Simulation summary

| crystal | case | method | ¹⁷O principal hyperfine coupling constant (smallest in magnitude) [MHz] | ¹⁷O HFC principal value A_ii (second largest in magnitude) [MHz] | principal component of A(¹⁷O) with the largest absolute value [MHz] | core-polarisation term of the isotropic ¹⁷O HFCC [MHz] |
|---|---|---|---|---|---|---|
| low quartz (silica) | pair made of a vacancy on the O sublattice and a vacancy on the Si sublattice, charge -1, spin 1/2, about C1 symmetry, nucleus: O with 2 Si at 1.60 to 1.65 Å, 5.05 Å from the atom with the most spin | HSE06 | -9.17 | -9.30 | -19.7 | 2.48 |